First-principles data

compound; system; functional; remark; result
C-type (bixbyite) In2O3(111) without adsorbates; "surface In atom (bonded to 5 O, and to F of the adsorbate; 0.8 Å below the adsorbate-free surface's top heavy atom; one of 2 alike) beside reacted F2 (split into 2 × F (on In)), at a coverage of 0.56/nm²"; r²SCAN ΔSCF on r²SCAN+rVV10 geometries; "its lab check passed, but had no case like this; other products may be lower"; "core-level In 3d5/2 binding-energy shift (relative to the substrate's own line) -0.06 eV; initial-state part of the In 3d5/2 shift (relative to the substrate's own line) -0.25 eV; final-state (screening) part of the In 3d5/2 shift (relative to the substrate's own line) 0.19 eV"
pristine InP(110); "surface In atom (bonded to 3 P, and to 2 F of the adsorbate; 2.4 Å below the adsorbate-free surface's top heavy atom) beside reacted ClF3 (split into Cl (on In and P), 2 × F (on In) and F (on P)), at a coverage of 0.68/nm²"; r²SCAN ΔSCF on r²SCAN+rVV10 geometries; "its lab check passed, but had no case like this; other products may be lower"; "core-level In 3d5/2 binding-energy shift (relative to the substrate's own line) 0.20 eV; initial-state part of the In 3d5/2 shift (relative to the substrate's own line) -0.15 eV; final-state (screening) part of the In 3d5/2 shift (relative to the substrate's own line) 0.35 eV"
pristine TiN(100); "In atom (in C2H6In; bonded to 2 C, and to N and Ti of the surface) of the adsorbed product of the step InMe3 → InMe2* + Me*, at a coverage of 0.86/nm²"; RPBE ΔSCF on r²SCAN+rVV10 geometries; "not checked against measurements; the product may have lower forms"; core-level In 3d5/2 binding-energy shift (relative to In bonded to 3 C in gaseous InMe3, after adding the adsorbate-free surface's work function) -4.10 eV
amorphous InGaZnO4 with 6.9 OH groups/nm²; In atom (bonded to 3 C, and to O of the surface) of intact adsorbed (3-dimethylaminopropyl)dimethylindium, at a coverage of 0.86/nm²; r²SCAN ΔSCF on r²SCAN+rVV10 geometries; "its lab check passed, but had no case like this; one small patch, and a learned potential made the glass; the surface is metastable, as it has a lower form; partly dissociated, with a bond stretched by over 18%; a bond of the surface opens"; "core-level In 3d5/2 binding-energy shift (relative to the substrate's own line) -0.43 eV; initial-state part of the In 3d5/2 shift (relative to the substrate's own line) -0.62 eV; final-state (screening) part of the In 3d5/2 shift (relative to the substrate's own line) 0.19 eV"